DFT results

* gas-phase reaction NH2I → NHI + H: PBE0-D3(BJ) (remark: not checked against measurements) enthalpy of bond dissociation at 298 K 382.6 kJ/mol, ΔS(298 K, 1 bar) for the reaction 115 J/(mol K)
* amorphous 2:1:3 indium-gallium-zinc oxide, O atom (bonded to 2 In and 2 Zn; 2.95 Å from the defect) at an O vacancy holding one H (charge -1; as H on metal; the missing O was bonded to 2 In and 1 Zn; nearest metals Zn at 1.8 Å, In at 2.1 Å, In at 2.3 Å, In at 3.3 Å and In at 3.4 Å): HSE06 on r2SCAN geometries (remark: such values missed their lab check; a learned potential made the glass; metals trap two of the electrons, and in HSE06 such forms are almost never as stable as charge +1; includes a lasting rearrangement of the glass) C_Q(¹⁷O) -2.03 MHz
* gas-phase dissociation SeMe(CF3) → Se(CF3) + CH3: ωB97M-V//ωB97X-D3(BJ) (remark: not checked against measurements) BDE(0 K) 2.80 eV
* dissociation of Ir(acac)2* into Ir(acac)* and acac* on the Ir(211) surface, acac: acetylacetonate: harmonic transition-state theory on RPBE//rev-vdW-DF2 (remark: the saddle is mainly another motion than the bond's breaking) 200 °C forward rate constant, log10(k/s⁻¹) 7.0, 300 °C forward rate constant, log10(k/s⁻¹) 8.1, 400 °C forward rate constant, log10(k/s⁻¹) 8.8, log₁₀(k_−1/s⁻¹), reverse step, per site with θ = 1 for each reacting adsorbate, T = 300 °C 0.9
* Zr(NMe2)4 adsorbed on Si0.5Ge0.5(100), with OH on each dimer's Si and H on its Ge, on alternate sides of the row, adsorbed as the whole molecule, 0.82 per square nanometre: HSE06-D3//r2SCAN+rVV10 (remark: not checked against measurements; one random arrangement of the alloy; at best metastable, as a reacted form is lower in r2SCAN+rVV10) adsorption energy (negative if bound) -1.31 eV
* hafnium zirconium oxide (HfZrO₄) (space group P1̄), magnesium at the hafnium position (MgHf), alloy with an ordered atomic arrangement: HSE06 (remark: the host's gap may be too narrow) (0/2-) thermodynamic transition level above the valence band edge 1.34 eV, (0/2-) thermodynamic transition level below the conduction band edge 4.11 eV
* zirconium nitride (ZrN) (space group Fm3̄m), molybdenum diffusion by exchange with a vacancy, Zr-site substitutional–vacancy pair, vacancy also on the Zr site: optB86b-vdW on r2SCAN geometries (remark: not checked against measurements; activation energies built on it missed their lab check) Em (3D) 4.01 eV, highest transition-state energy among the impurity hops, referenced to the ground-state impurity–vacancy complex 4.01 eV
* gas-phase reaction [AlH2(OiPr)]2 → 2 AlH2(OiPr): a collision-limit estimate on ωB97M(2)//PBE0-D3(BJ) (remark: not checked against measurements) maximum possible log10 k∞ at 200 °C, k∞ in s⁻¹ -6.7, maximum possible log10 k∞ at 300 °C, k∞ in s⁻¹ -2.0, maximum possible log10 k∞ at 400 °C, k∞ in s⁻¹ 1.4
* gas-phase dissociation AlMe2Cl → AlMe2 + Cl: PBE0-D3(BJ)//ωB97X-D3(BJ) (remark: not checked against measurements) BDE(0 K) 5.15 eV
* clean Si(001)-(2×1) with a top layer of Sb, reaction N (adatom) + Sb (top layer) → N (top layer) + Sb (adatom) (an adatom's exchange into the top layer), 2.36 nm² surface cell: r2SCAN+rVV10 (remark: not checked against measurements) E_rxn -2.23 eV
* a-InGaZnO₄ at a low density of 5.24 g/cm³, Ga atom (bonded to 4 O; 3.77 Å from the defect) at an O vacancy (charge 0; the missing O was bonded to 2 In, 1 Ga and 1 Zn; nearest metals Ga at 1.6 Å, Zn at 1.7 Å, In at 2.5 Å, In at 3.2 Å and Ga at 3.8 Å): HSE06 on r2SCAN geometries (remark: such values missed their lab check; a learned potential made the glass) ⁷¹Ga quadrupole coupling C_Q (eQV_zz/h) -5.9 MHz
* calcium silver germanide (CaAg₂Ge₂) (space group I4/mmm): r2SCAN (remark: not checked against measurements) fraction of the Fermi surface area on open sheets 99 %, contribution of closed hole sheets to the total Fermi surface area 1 %
* the reaction OSiO* → SiO* + O* on Al/Sc-terminated Al3Sc(111): harmonic transition-state theory on r2SCAN+rVV10//rev-vdW-DF2 (remark: the same calculation in rev-vdW-DF2 missed its lab check on barriers) 200 °C forward rate constant, log10(k/s⁻¹) 9.3, 300 °C forward rate constant, log10(k/s⁻¹) 9.9, 400 °C forward rate constant, log10(k/s⁻¹) 10.2, log₁₀(k_−1/s⁻¹), reverse step, per site with θ = 1 for each reacting adsorbate, T = 300 °C 7.9
* TiN(111), with a full layer of O in the places of the next N, and H on one O in three, reaction O-H* + MoCp2H2 → O-MoH(C5H5)2* + H2 (MoCp2H2 = bis(cyclopentadienyl)dihydridomolybdenum), 0.93 nm² cell, gas at 10 Pa: transition-state theory on r2SCAN+rVV10 (remark: this method missed its lab check on sticking probabilities; from a constrained structure, not a true saddle; with estimated vibrations) Arrhenius activation energy of the reaction from the adsorbed state at 250 °C 1.34 eV, lg(A/s⁻¹) for the forward reaction of the adsorbed reactant, T = 250 °C 12.7, log k (base 10, k in s⁻¹) for the surface reaction from the adsorbed state at 250 °C -0.1, log10 of the reaction probability at 250 °C -8.4
* H-loss channel forming FeH(CO)⁻ in DEA to gaseous FeH₂(CO): CCSD(T)//ωB97X-D3(BJ) (remark: not checked against measurements; a large triples correction; a ground state's spin is unsure) thermochemical threshold Eth(0 K) 0.80 eV
* the aqueous cleavage of the Si-N bond of SiH3-NHSiH3 (a cluster model of hydrogen-rich nitride or polysilazane) by OH⁻, 3 further explicit waters, etchant at 1 mol/L, an alternative to the lowest path found, associative path: ωB97M-V/SMD//B3LYP-D4 (remark: this method missed its lab check; the vibrations don't confirm a saddle; ωB97M-V's Si-N barriers are far below those from measured etch rates) activation free energy at 25 °C (largest rise from the reactants or any earlier minimum) 46.6 kJ/mol